DFT results

interstitial H near the interface of GeO2 on Ge(111), 1.2 Å into the amorphous GeO2 from interface 1, bonded to 1 O at charge +1, bonded to 1 O at charge -1
functional: HSE06 hybrid DFT
remark: one site in one model; the H stays a proton, with its electrons on the stack's own atoms; this method missed its lab check
+1/-1 trap level above the germanium valence band edge: 0.55 eV
separation of the Ge conduction-band bottom from the +1/-1 charge-state transition level, E_CBM − ε: 0.11 eV
(+1/-1) charge transition level above the VBM of amorphous GeO2: 3.89 eV
separation between the amorphous GeO2 conduction-band edge and the +1/-1 trap level, EC − Et: 1.30 eV

an O vacancy near the interface of Al2O3 on Ge(001), 6.0 Å into the amorphous Al2O3 from interface 2, the lower (001) face of Ge against Al2O3, at a site bonded to 3 Al
functional: HISS
remark: one site in one model; one charge is only metastable; not converged with the cell's size; the same calculation in HSE06 missed its lab check
+1/0 trap level above the germanium valence band edge: 1.87 eV